First-principles data

According to DD-PBE0 + transition-state theory with r2SCAN prefactors, amorphous indium silicon oxide (In:Si = 5:1 in atomic ratio) with interstitial hydrogen (155-atom supercell, sample 6) (remark: a learned potential made the glass; the activation energy is too high, to judge by measurements on In-Ga-Zn oxides) has an activation energy of the defect diffusion coefficient, charge +1, 100–400 °C of 1.56 eV and a log10 of the diffusion pre-exponential factor D0 in cm²/s, charge state +1, 100 to 400 °C of -1.6.
At the r2SCAN + transition-state theory level, amorphous indium tin oxide (In:Sn = 5:1 in atomic ratio) with interstitial hydrogen (averaged across samples) (remark: a learned potential made the glass; the activation energy is too high, to judge by measurements on In-Ga-Zn oxides) shows an activation energy of the defect diffusion coefficient, charge +1, 100–400 °C of 1.31 eV.
At the r2SCAN + transition-state theory level, amorphous indium magnesium oxide (In:Mg = 5:1 in atomic ratio) with interstitial hydrogen (averaged across samples) (remark: a learned potential made the glass; the activation energy is too high, to judge by measurements on In-Ga-Zn oxides) shows an activation energy of the defect diffusion coefficient, charge +1, 100–400 °C of 1.22 eV.
At the HSE06 + transition-state theory with r2SCAN prefactors level, interstitial H in amorphous In-Sn-Zn oxide (In:Sn:Zn = 1:1:1) (150-atom sample no. 4) (remark: a learned potential made the glass; the activation energy is too high, to judge by measurements on In-Ga-Zn oxides) shows an activation energy of the defect diffusion coefficient, charge +1, 100–400 °C of 1.32 eV and a log10 of the diffusion pre-exponential factor D0 in cm²/s, charge state +1, 100 to 400 °C of -1.1.